Calculated properties

Ti5Si4 (001) on top of LaP (100) was studied in r²SCAN+rVV10, where its smallest cross-interface atomic separation equals 2.22 Å and its interfacial dipole energy equals 0.591 eV. Within r²SCAN+rVV10, SrAgP (10-12) on top of NaN3 (01-12) is found to have a work of separation W_sep of 0.514 J/m2, a smallest cross-interface atomic separation of 2.61 Å and an interfacial dipole energy of 0.713 eV. Within r²SCAN+rVV10 with HSE06 band edges, a TiN (100) contact on zinc-blende BN (110) (remark: this method failed a lab check: a barrier's change between two metals on one substrate) is found to have a Φ_Bn of 1.73 eV and a Φ_Bp of 4.06 eV. Ba3MgNb2O9 (11-20) on cubic HfO2 (110) was studied in r²SCAN+rVV10 with HSE06 band edges, where its valence band discontinuity ΔE_v (positive if higher in Ba3MgNb2O9) equals -0.0240 eV and its conduction band discontinuity ΔE_c (positive if higher in Ba3MgNb2O9) equals -1.20 eV. Within r²SCAN+rVV10, Dy (0001) on top of cubic TaN (100), fit 2 is found to have a work of separation W_sep of 3.06 J/m2, a smallest cross-interface atomic separation of 2.28 Å and a contact potential of 0.408 eV. Within r²SCAN+rVV10, BaMoO3 (100) on top of tetragonal PbTiO3 (100) (remark: this method failed a lab check: work of separation) is found to have a work of separation W_sep of 2.82 J/m2. Within r²SCAN with HSE06 band edges, Pb/SiGe (001) is found to have a Φ_Bn of 0.867 eV and a Φ_Bp of 0.168 eV. Mg (10-11) on top of Te (10-10) was studied in r²SCAN+rVV10, where its smallest cross-interface atomic separation equals 2.69 Å and its interfacial dipole energy equals -0.602 eV. Within r²SCAN+rVV10 with HSE06 band edges, HfS2 (0001) on YCuO2 (11-20) is found to have a valence band discontinuity ΔE_v (positive if higher in HfS2) of -0.836 eV and a conduction band discontinuity ΔE_c (positive if higher in HfS2) of -2.92 eV. Within r²SCAN, the TiW3N4 (221) surface (space group Pm-3m) (remark: perhaps lowered by a distortion) is found to have a surface energy γ of 0.4 J/m2. Within r²SCAN+rVV10, cubic CdSe (110) on top of cubic HfO2 (110) is found to have a work of separation W_sep of 0.770 J/m2, a smallest cross-interface atomic separation of 2.22 Å and an interfacial dipole energy of 1.49 eV. Al0.4375Ga0.5625P0.8125Sb0.1875/GaAs0.375P0.625 on GaAs0.375P0.625(001) was studied in HSE06 with spin–orbit coupling, where its conduction band discontinuity ΔE_c (positive if higher in GaAs0.375P0.625) equals 0.371 eV, its valence band discontinuity ΔE_v (positive if higher in Al0.4375Ga0.5625P0.8125Sb0.1875) equals 0.0570 eV, its calculated band gap of Al0.4375Ga0.5625P0.8125Sb0.1875 equals 1.61 eV and its calculated band gap of GaAs0.375P0.625 equals 2.04 eV. Within r²SCAN+rVV10 with HSE06 band edges, the InOCl/PtSTe vdW heterojunction is found to have a conduction band discontinuity ΔE_c (positive if higher in InOCl) of -0.663 eV. TaN (10-11) [P-62m] on top of Pd5B2 (100) was studied in r²SCAN+rVV10, where its work of separation W_sep equals 2.72 J/m2, its smallest cross-interface atomic separation equals 2.06 Å and its contact potential equals -0.792 eV. Within r²SCAN+rVV10, Sb2S3 (100) on top of IrP3 (110) is found to have a work of separation W_sep of 1.07 J/m2, a smallest cross-interface atomic separation of 2.10 Å and an interfacial dipole energy of 0.333 eV. Ti (10-10) on top of BeSiN2 (010), fit 3 was studied in r²SCAN+rVV10 (remark: this method failed a lab check: work of separation), where its work of separation W_sep equals 3.33 J/m2. Ge2As2Te5 (0001) on BaAgSb (0001) was studied in r²SCAN+rVV10 with HSE06 band edges, where its valence band discontinuity ΔE_v (positive if higher in Ge2As2Te5) equals -0.832 eV and its conduction band discontinuity ΔE_c (positive if higher in Ge2As2Te5) equals -0.736 eV. LaSeF (10-12) on top of Sb2Te3 (0001), fit 2 was studied in r²SCAN+rVV10, where its work of separation W_sep equals 0.419 J/m2, its smallest cross-interface atomic separation equals 3.27 Å and its interfacial dipole energy equals -0.167 eV. Pd/SiGe (001) was studied in r²SCAN with HSE06 band edges, where its Φ_Bn equals 0.743 eV and its Φ_Bp equals 0.292 eV. LiH (100) on top of Bi2In4S9 (101), fit 2 was studied in r²SCAN+rVV10, where its work of separation W_sep equals 0.241 J/m2, its smallest cross-interface atomic separation equals 2.58 Å and its interfacial dipole energy equals -0.282 eV. Within r²SCAN+rVV10, Al (100) on top of InN (10-10) (remark: this method failed a lab check: work of separation) is found to have a work of separation W_sep of 2.18 J/m2. Within r²SCAN+rVV10 with HSE06 band edges, P21/m TiS3(001) on P4/nmm AgLaOS(102) is found to have a valence band discontinuity ΔE_v (positive if higher in TiS3) of -0.216 eV and a conduction band discontinuity ΔE_c (positive if higher in TiS3) of -1.52 eV. Within r²SCAN, rock-salt tantalum carbide (space group Fm-3m) is found to have a net spin moment of 0.0 μB/atom. a PtSe2 (0001) contact on YScO3 (110) was studied in r²SCAN+rVV10 with HSE06 band edges (remark: this method failed a lab check: a barrier's change between two metals on one substrate), where its Φ_Bn equals 5.01 eV and its Φ_Bp equals 1.29 eV. Within r²SCAN+rVV10 with HSE06 band edges, a hexagonal La (0001) contact on ScF3 (110) (remark: this method failed a lab check: a barrier's change between two metals on one substrate) is found to have a Φ_Bn of 1.20 eV and a Φ_Bp of 7.59 eV. Within r²SCAN+rVV10, BeSe (110) on top of Ba2TiO4 (10-1) is found to have a work of separation W_sep of 1.12 J/m2, a smallest cross-interface atomic separation of 1.52 Å and an interfacial dipole energy of 2.22 eV. Within r²SCAN+rVV10, Pd (100) on top of InGaP2 (112) [zincblende (110)] is found to have a smallest cross-interface atomic separation of 2.25 Å and an interfacial dipole energy of 0.731 eV. Within r²SCAN+rVV10, Sr4P2O (001) on top of AlF3 (10-14), fit 3 is found to have a work of separation W_sep of 0.922 J/m2, a smallest cross-interface atomic separation of 2.22 Å and an interfacial dipole energy of -4.00 eV. Within r²SCAN+rVV10, Fm-3m Pb(110) on P21/m Ta2Se3(10-1) is found to have a work of separation W_sep of 0.598 J/m2, a smallest cross-interface atomic separation of 3.07 Å and a contact potential of -0.752 eV. Within r²SCAN+rVV10, Ti (10-11) on top of BaTe2 (101), fit 2 (remark: this method failed a lab check: work of separation) is found to have a work of separation W_sep of 2.52 J/m2. Within r²SCAN+rVV10, BAs (110) on top of CaZrO3 (001) is found to have a work of separation W_sep of 1.79 J/m2, a smallest cross-interface atomic separation of 1.44 Å and an interfacial dipole energy of 2.62 eV. TaB (001) on top of Cu (111) was studied in r²SCAN+rVV10, where its work of separation W_sep equals 3.79 J/m2, its smallest cross-interface atomic separation equals 2.15 Å and its contact potential equals -1.17 eV.